DFT-r2SCAN predicts that the (20$\bar{1}$) surface plane of KTeOF$_3$ in P2$_1$, monoclinic (top layer a half layer of F, then K, Te, a half layer of F and O$_2$F$_2$, from the bulk band edges) has an ionization potential of 7.2 eV.
DFT-r2SCAN predicts that the (001) surface of BeSiAsP in Cc (ending in half a plane of AsP over BeSi, from the bulk band edges) has an ionization potential of 5.8 eV.
DFT-r2SCAN predicts that the (111) surface of CaLa2TiO6 in P21/c (ending in O over O and 2 O, from the bulk band edges) has an ionization potential of 6.0 eV.
DFT-HSE06 gives the (110) surface plane of UCoBa$_2$O$_6$ in Fm$\bar{3}$m, cubic (top layer a half layer of O, then Ba$_2$CoUO$_2$, from the bulk band edges) an ionization potential of 6.1 eV.
DFT-r2SCAN gives the (11-1) surface of Ga3AlN4 in Cm (ending in Ga2N2 over GaAlN2, from the bulk band edges) an ionization potential of 6.0 eV.
DFT-r2SCAN predicts that the (010) surface plane of TiSrSi$_2$O$_7$ in Cmcm, orthorhombic (top layer Sr, then 4 O, from the bulk band edges) has an ionization potential of 6.0 eV.
DFT-HSE06 gives the (101) surface plane of ScCuOSe in P4/nmm, tetragonal (top layer Se, then CuO, from the bulk band edges) an ionization potential of 6.0 eV.
DFT-HSE06 gives the (10$\bar{1}$2) surface plane of Ca$_2$NI in P6$_3$/mmc, hexagonal (top layer a half layer of Ca, then CaI, from the bulk band edges) an ionization potential of 4.1 eV.
DFT-r2SCAN predicts that the (11$\bar{2}$0) surface plane of ordered Ba$_{3.5}$Ca$_{0.5}$IrO$_6$ in R32, rhombohedral (top layer 2 Ba, then 2 O, from the bulk band edges) (remark: The ionisation energy lies outside the usual range, so it may be wrong) has an ionization potential of 2.1 eV.
DFT-r2SCAN gives the (010) surface plane of α-Mo$_3$Bi$_2$O$_{12}$ (top layer O, then 5 O, from the bulk band edges) an ionization potential of 7.6 eV.
DFT-r2SCAN predicts that the (10$\bar{1}$1) surface plane of strontium vanadate fluorapatite (V$_3$Sr$_5$O$_{12}$F) (top layer a half layer of O, then Sr, O, a half layer of O and SrVO, from the bulk band edges) has an ionization potential of 6.3 eV.
DFT-r2SCAN predicts that the (10$\bar{1}$0) surface plane of Ru$_2$Mg$_4$LiH$_{13}$ in P6$_3$/mmc, hexagonal (top layer a half layer of Mg$_4$H$_6$, then 4 H, from the bulk band edges) has an ionization potential of 5.3 eV.
DFT-HSE06 predicts that the (100) surface plane of BaKPO$_4$ in Pnma, orthorhombic (top layer Ba, then O, from the bulk band edges) has an ionization potential of 5.0 eV.
DFT-HSE06 gives the (20$\bar{1}$) surface plane of C$_{12}$H$_9$I$_2$N$_3$Pb in Cc, monoclinic (top layer H, then H and C$_2$HI, from the bulk band edges) an ionization potential of 5.6 eV.
DFT-r2SCAN gives the (110) surface of AgPF6 in Fm-3m (ending in 2 F over AgPF2, from the bulk band edges) an ionization potential of 7.7 eV.
DFT-HSE06 predicts that the (0001) surface plane of Bi$_2$Si$_3$O$_9$ in P6$_3$/m, hexagonal (top layer Bi, then 3 O, from the bulk band edges) has an ionization potential of 5.3 eV.